| Crystal | Symmetry | Method | Result |
|---|---|---|---|
| Ta$_2$VC$_3$ | No. 164 | r2SCAN | C* 6; CIE L* 72.9; redness (a*) 3; yellowness (b*) 5; lowest principal plasma energy 3.54 eV; E$_p$,mid/E$_p$,max of the three principal plasma energies 0.93 |
| Ba$_2$NbVO$_6$ | No. 139 | r2SCAN | C* 46; CIE L* 66; redness (a*) 1; yellowness (b*) 46; solar absorptivity of a planar surface 77 %; luminous transmittance in daylight (10 nm film) 54 % |
| Bi$_4$Ir$_6$O$_{19}$ | No. 197 | r2SCAN | C* 11; CIE L* 53; redness (a*) -3; yellowness (b*) -10; lowest principal plasma energy 0.87 eV; E$_p$,mid/E$_p$,max of the three principal plasma energies 0.93 |
| Ir$_3$Se$_8$ | No. 148 | r2SCAN | C* 2; CIE L* 72.7; redness (a*) -2; yellowness (b*) 0.0; E$_p$,mid/E$_p$,max of the three principal plasma energies 1; solar absorptivity of a planar surface 59 % |
| Sc$_4$Co$_7$Ge$_6$ | No. 229 | r2SCAN+rVV10 | C* 5; CIE L* 79; redness (a*) 1; yellowness (b*) 5; solar absorptivity of a planar surface 45 %; luminous transmittance in daylight (10 nm film) 19 % |
| U2Ga3Al | P-6m2 | r2SCAN | C* 3; CIE L* 77; redness (a*) 2; yellowness (b*) 3; lowest principal plasma energy 1.98 eV; E$_p$,mid/E$_p$,max of the three principal plasma energies 0.73 |
| TiSCl | No. 59 | r2SCAN+D4 | C* 10; CIE L* 50; redness (a*) -7; yellowness (b*) -7; lowest principal plasma energy 0.20 eV; E$_p$,mid/E$_p$,max of the three principal plasma energies 0.36 |
| ScTiAs | P4/nmm | r2SCAN+rVV10 | C* 2; CIE L* 72; redness (a*) 0.00; yellowness (b*) 2; lowest principal plasma energy 1.80 eV; E$_p$,mid/E$_p$,max of the three principal plasma energies 0.92 |
| MnZn$_8$ | No. 139 | r2SCAN | C* 2; CIE L* 91; redness (a*) 0.00; yellowness (b*) 2; lowest principal plasma energy 3.61 eV; E$_p$,mid/E$_p$,max of the three principal plasma energies 0.95 |
| Co$_2$AlB$_2$ | No. 65 | r2SCAN | C* 4; CIE L* 69; redness (a*) 3; yellowness (b*) 2; lowest principal plasma energy 2.52 eV; E$_p$,mid/E$_p$,max of the three principal plasma energies 0.97 |
| Ti$_4$CoBi$_2$ | No. 140 | r2SCAN | C* 4; CIE L* 75.9; redness (a*) 3; yellowness (b*) -1; lowest principal plasma energy 0.52 eV; E$_p$,mid/E$_p$,max of the three principal plasma energies 0.30 |
| GeVO$_2$ | No. 166 | r2SCAN | C* 7; CIE L* 82.6; redness (a*) -1; yellowness (b*) 7; lowest principal plasma energy 0.70 eV; E$_p$,mid/E$_p$,max of the three principal plasma energies 0.98 |
| Cr$_4$GeSe$_8$ | No. 216 | r2SCAN | C* 3; CIE L* 65; redness (a*) 3; yellowness (b*) 0.0; solar absorptivity of a planar surface 65 %; luminous transmittance in daylight (10 nm film) 42 % |
| Ni2In-type dicobalt germanide | - | r2SCAN | C* 5; CIE L* 76.1; redness (a*) 2; yellowness (b*) 5; lowest principal plasma energy 1.86 eV; E$_p$,mid/E$_p$,max of the three principal plasma energies 0.79 |
| YCo$_2$Ge$_2$ | No. 139 | r2SCAN+rVV10 | C* 3; CIE L* 71; redness (a*) 3; yellowness (b*) -1; lowest principal plasma energy 2.52 eV; E$_p$,mid/E$_p$,max of the three principal plasma energies 0.87 |
| antiperovskite Ti$_3$TlC | - | r2SCAN | C* 8; CIE L* 76.4; redness (a*) 1; yellowness (b*) -8; lowest principal plasma energy 2.19 eV; E$_p$,mid/E$_p$,max of the three principal plasma energies 1 |